Within GGA-PBEsol, a neutral vacancy on the Ca sublattice (11-fold site) in Ca4Ni3Bi8 (No. 115) (30 atoms/cell) is found to have a density of states within about 0.4 eV of the Fermi level of 0.647 states/eV per atom.
Within r2SCAN meta-GGA, a sheet of HfZrSnS6 is found to have an ionization energy of 6.99 eV.
GaAl7P4As4 (No. 1) was studied in vdW-DF3-opt2, where its theoretical widest gap near the Fermi level equals 1.360 eV and its theoretical gap between filled and empty levels equals 1.360 eV.
The (100) face of Sr2Ir2Sn (No. 15) (slab thickness = 9.9 Å) was studied in MS0 (remark: doubtful: it includes the strain energy of another functional's geometry), where its surface energy equals 1.34 J/m².